Computed values

BeP2 (space group #14), at 2.5 GPa by DFT (PBEsol) (remark: doubtful) => electron band mass 0.44 m₀
In2AlGa3Se6 (space group P1), P1 order by rev-vdW-DF2 => electron band mass 0.20 m₀
cotunnite (PbCl2) (space group #62), +2.25% shear strain between [010] and [100] by DFT-LDA => electron band mass 0.94 m₀
SrYLuF8 (space group #15) by DFT (PBEsol) => electron band mass 0.68 m₀
spinel Y2CdS4 (space group Fd-3m) by DFT-LDA => electron band mass 0.20 m₀
ordered LiTaSe0.5Te1.5 (space group #156), at 1 GPa by SCAN => electron band mass 0.43 m₀
R-Nb2O5 (space group C2/m), +0.75% biaxial strain in the (100) plane by DFT-LDA => electron band mass 0.68 m₀ [expt.: unstrained Nb2O5 (phase not stated): electron mass = 3 m_e (density-of-states)]
N2O (space group #62) by r2SCAN+D3(BJ) => electron band mass 1.89 m₀
ZnAs2F12 (space group #2), at 1.5 GPa by r2SCAN+D3(BJ) => electron band mass 0.74 m₀
Mg2PtO4 (space group #65) by r2SCAN meta-GGA (remark: doubtful) => electron band mass 0.74 m₀
PdO2F2 (space group #2), +2.4% biaxial strain in the (100) plane by r2SCAN+D3(BJ) => electron band mass 2.02 m₀
MoW3S8 (space group Imm2), -0.5% uniaxial strain along [100] by rev-vdW-DF2 (remark: doubtful) => electron band mass 0.57 m₀
Cs2TaOI5 (space group #107) by TASK (remark: doubtful) => electron band mass 1.31 m₀
NaGaGeO4 (space group #82) by PBEsol+D3(BJ) (remark: doubtful: it relaxed to a cell whose proportions differ from the given one's by over 8%) => electron band mass 0.39 m₀
SnS2 (space group #227), at 2 GPa by GLLB-SC => electron band mass 0.42 m₀
Bi2TeO6 (space group #64) by r2SCAN meta-GGA => electron band mass 0.48 m₀